With PBEsol, we obtain for TiP-type HfAs a reflectance at 589 nm of 50.80 %, a refractive index at 589 nm of 2.742, a refractive index at 193 nm of 1.900 and an extinction coefficient at 193 nm of 2.397.